DFT results

* Cu2AlInW4O16 (space group C2): r2SCAN electron effective mass m* 1.61 m_e
* MgAl2Se4 (space group I-42m): r2SCAN electron effective mass m* 0.22 m_e
* Sn3Zn3Te5Se (space group Cm): vdW-DF2 electron effective mass m* 0.18 m_e
* I4Br3F (space group Imm2): HSE06+D3(BJ) electron effective mass m* 0.74 m_e
* MgSn2GeO4 (space group I4mm): MVS electron effective mass m* 0.73 m_e
* GaAl7P8 (space group P3m1): PBEsol electron effective mass m* 0.37 m_e
* Ba2AuP (space group R3m): PBEsol electron effective mass m* 0.39 m_e
* Cs2SiCl6 (space group Fm-3m): PBEsol electron effective mass m* 0.64 m_e
* InGa5PSb5 (space group Pmm2): r2SCAN (remark: doubtful: the gap is so narrow that the bands may be inverted) electron effective mass m* 0.03 m_e
* Mg3HgZn2S2Se4 (space group P1): r²SCAN+D4 electron effective mass m* 0.19 m_e
* Al3P2As (space group Pmn21): LDA (remark: doubtful) electron effective mass m* 0.31 m_e
* LiAg2NbSe3S (space group Cm): PBEsol electron effective mass m* 1.13 m_e
* In2Ga3P3S3 (space group Pmm2): SCAN+rVV10 electron effective mass m* 0.17 m_e
* BaSnTe2 (space group R-3m): LDA electron effective mass m* 0.19 m_e
* Cs2NaAuO (space group P4/mmm): PBEsol electron effective mass m* 0.27 m_e
* Ca2GaSbO6 (space group I4/m): PBEsol electron effective mass m* 0.34 m_e